With harmonic transition-state theory on rev-vdW-DF2, we obtain for the reaction SiH3Cl* → SiH3* + Cl* on Ni/Si-terminated NiSi(111) precovered with 1.9 acac per nm² (1.54 nm² cell, acac: acetylacetonate) (remark: this method missed its lab check on clean surfaces' barriers; getting through the layer probably has a higher barrier) a log10 of the forward rate constant in s⁻¹ (200 °C) of 10.0, a log10 of the forward rate constant in s⁻¹ (300 °C) of 10.2, a log10 of the forward rate constant in s⁻¹ (400 °C) of 10.3, a log10 of the backward rate constant in s⁻¹ (300 °C, per site at unit coverages) of 1.0 and a log10 of the reaction probability per collision from the gas (300 °C, if the layer doesn't block it) of -1.7.
Calculations on the reaction AlH(dmap)* → Al(dmap)* + H* on Al/Cu-terminated θ-CuAl2(101) (dmap: 1-dimethylamino-2-propoxide) with harmonic transition-state theory on RPBE//rev-vdW-DF2 yield a log10 of the forward rate constant in s⁻¹ (200 °C) of 8.1, a log10 of the forward rate constant in s⁻¹ (300 °C) of 8.9, a log10 of the forward rate constant in s⁻¹ (400 °C) of 9.5 and a log10 of the backward rate constant in s⁻¹ (300 °C, per site at unit coverages) of 7.9.